DFT results

According to DD-PBE0 on HSE06 geometries, a defect pair of a substitutional niobium impurity at the zirconium site and an oxygen vacancy defect in monoclinic ZrO2 (charge -2, spin 1/2, on the O site with 4 Zr at a mean 2.21 Å, about C1 symmetry, nucleus: Zr with 7 O at 2.05 to 2.28 Å, 3.47 Å from the atom with the most spin) (remark: hardly checked against measurements for such a metal; the isotropic part lacks core polarization) has an axial ⁹¹Zr hyperfine coupling b (A∥ = a + 2b) of 0.50 MHz.